Simulation summary

## cubic IrBaP (space group No. 198)
GGA-PBE results
ρ: 8.61 g/cm^3
energy relative to the most stable decomposition products: -158 meV/atom
cohesive energy (E_coh): 5.18 eV/atom
DOS(EF): 0.31 per eV per atom

## Be2NH (space group R-3m)
r2SCAN meta-GGA results
ρ: 1.97 g/cm^3
energy relative to the most stable decomposition products: 41 meV/atom
cohesive energy (E_coh): 4.44 eV/atom

## orthorhombic Ca2C (space group No. 62)
r2SCAN meta-GGA results
ρ: 2.68 g/cm^3
energy relative to the most stable decomposition products: 425 meV/atom
cohesive energy (E_coh): 3.66 eV/atom

## K2Mn3S4 (space group C222)
GGA-PBE results
ρ: 3.02 g/cm^3
cohesive energy (E_coh): 3.79 eV/atom
experiment: K2Mn3S4 (orthorhombic): density = 2.83 g/cm³ (single crystal, X-ray)

## tetragonal Be2NiMn (space group No. 123)
r2SCAN+rVV10 results
ρ: 5.69 g/cm^3
cohesive energy (E_coh): 4.31 eV/atom
DOS(EF): 0.348 per eV per atom

## orthorhombic ThGdAsO2 (space group No. 64)
r2SCAN meta-GGA results
ρ: 8.89 g/cm^3
cohesive energy (E_coh): 6.81 eV/atom

## CsAuUTe3 (space group Cmcm)
r2SCAN+rVV10 results
ρ: 7.49 g/cm^3
energy relative to the most stable decomposition products: -48 meV/atom
cohesive energy (E_coh): 3.98 eV/atom

## tetragonal NiBa3O5 (space group No. 140)
r2SCAN meta-GGA results
ρ: 5.97 g/cm^3
cohesive energy (E_coh): 5.02 eV/atom
DOS(EF): 0.383 per eV per atom

## Ni3Pt (space group R-3m)
r2SCAN meta-GGA results
ρ: 12.92 g/cm^3
energy relative to the most stable decomposition products: 17 meV/atom
cohesive energy (E_coh): 4.98 eV/atom
DOS(EF): 1.00 per eV per atom

## orthorhombic AuTcKH9 (space group No. 44)
r2SCAN meta-GGA results
ρ: 3.91 g/cm^3
energy relative to the most stable decomposition products: 77 meV/atom
cohesive energy (E_coh): 2.70 eV/atom

## monoclinic Ni2LiKO4 (space group No. 12)
r2SCAN+U results
ρ: 4.72 g/cm^3
energy relative to the most stable decomposition products: 41 meV/atom

## antiperovskite InPr3N
GGA-PBE results
ρ: 6.93 g/cm^3
energy relative to the most stable decomposition products: -101 meV/atom
DOS(EF): 0.40 per eV per atom

## monoclinic CoCs2O3 (space group No. 12)
r2SCAN+U results
ρ: 4.65 g/cm^3
energy relative to the most stable decomposition products: 21 meV/atom

## LuPtAu (space group F-43m)
GGA-PBE results
ρ: 13.77 g/cm^3
cohesive energy (E_coh): 5.05 eV/atom
DOS(EF): 0.41 per eV per atom

## rhombohedral Mn5Ca3O12 (space group No. 146)
r2SCAN meta-GGA results
ρ: 4.40 g/cm^3
energy relative to the most stable decomposition products: 71 meV/atom
cohesive energy (E_coh): 5.26 eV/atom

## orthorhombic AuK2As (space group No. 63)
r2SCAN+rVV10 results
ρ: 5.08 g/cm^3
cohesive energy (E_coh): 2.78 eV/atom

## cubic Cs2MgFeC6N6 (space group No. 225)
r2SCAN meta-GGA results
ρ: 2.98 g/cm^3
energy relative to the most stable decomposition products: -28 meV/atom
cohesive energy (E_coh): 5.55 eV/atom

## monoclinic URbF4 (space group No. 11)
r2SCAN meta-GGA results
ρ: 6.58 g/cm^3
energy relative to the most stable decomposition products: 19 meV/atom
cohesive energy (E_coh): 5.28 eV/atom

## orthorhombic MnBrCl (space group No. 31)
r2SCAN+U results
ρ: 3.79 g/cm^3
energy relative to the most stable decomposition products: 38 meV/atom

## monoclinic ReCaN3 (space group No. 9)
r2SCAN meta-GGA results
ρ: 4.18 g/cm^3
energy relative to the most stable decomposition products: 150 meV/atom
cohesive energy (E_coh): 5.35 eV/atom

## O3-type CrKO2
r2SCAN+rVV10 results
ρ: 4.33 g/cm^3
cohesive energy (E_coh): 4.80 eV/atom

## monoclinic Ir2Gd2Na3O8 (space group No. 3)
r2SCAN meta-GGA results
ρ: 7.42 g/cm^3
energy relative to the most stable decomposition products: 127 meV/atom
cohesive energy (E_coh): 5.20 eV/atom

## Rb2O2 (space group Immm)
r2SCAN meta-GGA results
ρ: 3.81 g/cm^3
cohesive energy (E_coh): 2.92 eV/atom
experiment: density = 3.8 g/cm³ (orthorhombic, 298 K)

## Ca3Mn4Si4 (space group I4/mmm)
r2SCAN meta-GGA results
ρ: 3.54 g/cm^3
energy relative to the most stable decomposition products: 5 meV/atom
cohesive energy (E_coh): 3.94 eV/atom
DOS(EF): 0.18 per eV per atom